According to HSE06-D3//r2SCAN+rVV10, GeH4 adsorbate on the (101) surface of α-cristobalite SiO2 bearing 2.4 Me3SiO– and 2.4 OH groups per nm² (adsorbed as the whole molecule, 0.61 per square nanometre) (remark: not checked against measurements; one of several forms of this termination) has an E_ads (negative for stable adsorption) of -0.36 eV.